Calculated properties

[r²SCAN+U+rVV10] InVSbF6 (#143): m_e* (∥ ab) = 0.78 mₑ, electron effective mass along c = 0.94 mₑ
[DFT-r2SCAN] ThRuIn (#12): thorium 6d density of states at the Fermi energy per eV per thorium atom = 0.28, thorium 5f density of states at the Fermi energy per eV per thorium atom = 0.13, ruthenium 4d density of states at the Fermi energy per eV per ruthenium atom = 0.45, indium 5s density of states at the Fermi energy per eV per indium atom = 0.039, indium 5p density of states at the Fermi energy per eV per indium atom = 0.28
[r²SCAN+rVV10] YMnBr (#164): V/N = 25.1 A^3/atom
[DFT-r2SCAN] Ca2MgZn4Si3 (#115): minimum Zn–Si interatomic distance = 2.39 Å, minimum Mg–Zn interatomic distance = 2.60 Å, minimum Ca–Si interatomic distance = 3.12 Å